{"compound": "bare Pnma-NiSi(010) (shortest cell edge along b)", "system": "surface Ni atom (bonded to 4 Si, and to 2 C of the adsorbate; 0.1 Å above the adsorbate-free surface's top heavy atom) beside intact adsorbed CoCp2, 0.89 nm⁻² coverage", "method": "RPBE ΔSCF on r²SCAN+rVV10 geometries", "remark": "its lab check passed, but had no case like this; the thin slab distorts; the surface is metastable, as it has a lower form; partly dissociated, with a bond stretched by over 18%; a bond of the surface opens", "Ni 2p3/2 core-level shift with respect to the substrate line [eV]": -0.74}